Simulation summary

An O atom (bonded to 1 In, 1 Ga and 1 Zn; 3.10 Å from the defect) at an O vacancy (charge 0; the missing O was bonded to 2 In and 1 Ga; nearest metals In at 2.4 Å, In at 2.5 Å, Ga at 3.1 Å, Ga at 3.4 Å and In at 3.5 Å) in low-density a-InGaZnO4 (ρ = 5.24 g/cm³) was studied in DFT (r2SCAN) (remark: such values missed their lab check; a learned potential made the glass), where its nuclear quadrupole coupling constant C_Q of ¹⁷O equals 5.35 MHz and its asymmetry parameter of the nuclear quadrupole interaction equals 0.25.